Simulation summary

At the r2SCAN+rVV10 level, Janus monolayer Pb₂STe of SnS type with Pb–S in the top sublayer and Pb–Te in the bottom sublayer (uniform polarization reversal at fixed lattice, at the transition state) (remark: not checked against measurements) shows a shortest lead–sulfur distance for 5-coordinate lead of 2.67 angstrom, a d_max(Pb–S) for 5-coordinated Pb of 3.51 angstrom, a shortest lead–tellurium distance for 5-coordinate lead of 2.99 angstrom and a d_max(Pb–Te) for 5-coordinated Pb of 3.22 angstrom.